An O atom (bonded to 1 In, 1 Ga and 1 Zn at 1.85 to 2.06 Å) in low-density a-InGaZnO<sub>4</sub> (ρ = 5.53 g/cm³) (non-defective cell, melt-quench realization 8) was studied in DFT-r2SCAN (remark: such values missed their lab check; a learned potential made the glass), where its nuclear quadrupole coupling constant C_Q of ¹⁷O equals 4.99 MHz and its EFG asymmetry parameter η equals 0.61.